| crystal | symmetry | method | result |
|---|---|---|---|
| eringaite (Ca3Sc2Si3O12) | - | an optimally tuned hybrid | computed E_gap 7.5 eV |
| Fe1 O6 Pb2 Ru1 | R3, no. 146 | r²SCAN+rVV10 | net spin moment 0.0 μB per atom |